MACE-MPA-0 (machine-learned potential) gives vanadium substituting for cobalt in cubic Co1 Ga1 Mn2 (#216) (1 out of 8) a substitution energy of 0.2 eV. MS-B86bl gives a neutral V_Hf center (7-fold site) in hexagonal Cu1 Hf5 Sb3 (#193) (supercell size: 36 atoms, reference: pure elements) (remark: doubtful: it includes the strain energy of another functional's geometry) a formation energy of 1.8 eV. PBEsol gives tetragonal Cs1 Na2 S4 Ta1 (#121) an electron effective mass of 1.02 electron masses. HSE06 predicts that a (0001)-cut slab of calcium metal (Ca) (roughly 13 angstroms thick) has a computed band gap of 0.0 eV. r2SCAN gives a neutral V_W center in cubic N1 Ni2 W3 (#213) (supercell of 24 atoms) a largest shift of a host atom of 0.091 Å. MS1 predicts that a Se_N center in monoclinic Ba3 F3 N1 (#11) (1 out of 4) has a net spin moment of the cell of 0.997 μB and a largest spin moment on one atom of 0.027 μB. PBEsol gives a neutral H interstitial in Hf3ZrN2 (C2/m) (36-atom cell) a density of states within about 0.4 eV of the Fermi level of 0.649 states/eV per atom. BEEF-vdW gives a (010)-oriented orthorhombic Cu1 V5 surface (#65) (12.0 Å thin film) a work function of 4.9 eV. PBEsol gives tetragonal Co1 Cr1 Rh2 (#139) (remark: doubtful) a density of states within about 0.2 eV of the Fermi level of 1.275 states/eV per atom, a mean Fermi velocity of 3.226 10⁵ m/s, a spin polarisation near the Fermi level of -24.33 % and a largest spin moment on one atom of 1.316 μB. PBEsol+D3(BJ) predicts that monoclinic B1 Cu1 S1 Se1 (#9) has an electron effective mass of 0.41 electron masses. r2SCAN predicts that a (11-20)-oriented trigonal Ag1 Al2 Cu3 surface (#156) (4.1 Å thin film) has a mean distance to the nearest neighbour of 2.476 Å, a distance between the film's outermost nuclei of 2.949 Å and a shortest distance between two atoms of 2.366 Å. PBEsol predicts that trigonal C2 P2 Ti3 V1 (#156) has a density of states within about 0.4 eV of the Fermi level of 0.458 states/eV per atom. PBEsol gives a (11-20)-oriented hexagonal C2 In1 Si1 Ti4 surface (#187) (7.7 Å thin film) a computed band gap of 0.0 eV. r2SCAN+D3(BJ)-ATM predicts that a (100)-oriented orthorhombic Cu1 Ga1 Zn3 surface (#63) (6.4 Å thin film) (remark: doubtful: it includes the strain energy of another functional's geometry) has a surface energy of 1.1 J/m². PBEsol gives tetragonal Al2 N1 P1 (#123) a volume of 12 Å³ per atom. PBEsol predicts that a (100)-oriented tetragonal Ce1 Pt1 Si1 surface (#109) (8.1 Å thin film) has a work function of 3.7 eV. optPBE-vdW predicts that a neutral Au vacancy (4-fold site) in La2AgAu3Sn4 (P-4m2) (30-atom cell, from the pure elements) (remark: doubtful: it includes the strain energy of another functional's geometry) has a formation energy of 0.7 eV. r2SCAN predicts that a (110)-oriented tetragonal ordered In0.5Ga0.5As0.5Sb0.5 surface (#99) (13.4 Å thin film) has a work function of 4.4 eV. SevenNet-0 (machine-learned potential) predicts that a (110)-oriented cubic Co1 Fe1 Ti1 V1 surface (#216) (6.1 Å thin film) has a surface energy of 1.7 J/m². MACE-MPA-0 (machine-learned potential) predicts that a neutral V_Cu center (next to 2 Cu and 6 Sn) in monoclinic Au1 Cu6 Sn5 (#6) (supercell size: 24 atoms, reference: pure elements) has a formation energy of 0.4 eV. SevenNet-0 (machine-learned potential) gives a neutral Sr vacancy in Sr2YAsO6 (R-3) (30-atom cell, from the pure elements) a formation energy of 8.1 eV. PBEsol predicts that an As_S center (next to 1 Hf and 2 Ti) in monoclinic Hf1 S8 Sn1 Ti2 (#12) (1 out of 32) has a density of states within about 0.4 eV of the Fermi level of 0.281 states/eV per atom. PBEsol gives a neutral V_Cu center in tetragonal Al3 Cu1 Ni4 (#123) (supercell of 32 atoms) a density of states within about 0.4 eV of the Fermi level of 0.487 states/eV per atom. r2SCAN predicts that a neutral Sc vacancy (site 2 of 3) in Sc2InN3 (Pmmm) (48-atom cell) (remark: doubtful: the moment doesn't fit the electron count, so bands are partly filled on this k-mesh) has a computed widest gap near the Fermi level of 1.440 eV and a computed gap between filled and empty levels of 0.000 eV. TM gives orthorhombic Ir1 Nb1 (#51) a density of states within about 0.4 eV of the Fermi level of 0.864 states/eV per atom. LAK predicts that hexagonal Ge4 Ni6 Ti1 (#187) (remark: doubtful: it includes the strain energy of another functional's geometry) has a formation energy of -0.2 eV per atom. HISS predicts that a (001)-oriented tetragonal Nb1 O4 V1 surface (#88) (12.6 Å thin film) (remark: doubtful: it includes the strain energy of another functional's geometry) has a surface energy of 0.4 J/m². PBEsol predicts that Cl substituting for F (7-fold site) in SrAg6F8 (R-3) (1 in 24) has a substitution energy of 0.9 eV. LDA predicts that Ge substituting for As (site 4 of 4) in Ga2Al2PAs3 (Cm) (1 in 12) has a computed widest gap near the Fermi level of 1.100 eV and a computed gap between filled and empty levels of 0.000 eV. CAM-B3LYP gives monoclinic Mo1 S4 Te2 W2 (#8) a computed band gap of 4.2 eV. PBEsol+DMFT predicts that the (100) surface of SrCrMn2F8 (Cmmm) (7.0 Å film) (remark: not the ground state) has a largest lasting moment of a d shell in the paramagnet of 4.925 μB and a largest instantaneous moment of a d shell of 4.933 μB. r2SCAN predicts that triclinic As3 Cu4 N5 P4 (#1) has a formation energy of 0.0 eV per atom.